Simulation summary

A Xe atom (no bond to the surface) of reacted XeF2 (split into Xe (with no bond to the surface) and 2 × F (on Hf)) on hydroxylated monoclinic HfO2(001) surface (7.6 bridging OH/nm²) (adsorption density 0.95 nm⁻²) was studied in r2SCAN ΔSCF on r2SCAN+rVV10 geometries (remark: not checked against measurements; other products may be lower), where its shift in Xe 3d5/2 core ionisation energy relative to xenon attached to 2 F in XeF2 gas equals -4.29 eV, its initial-state contribution to the Xe 3d5/2 core-level shift relative to Xe bonded to 2 F in gas-phase XeF2 equals -3.38 eV and its electronic relaxation part of the xenon 3d5/2 XPS shift, referenced to Xe attached to 2 F in XeF2 vapour equals -0.91 eV.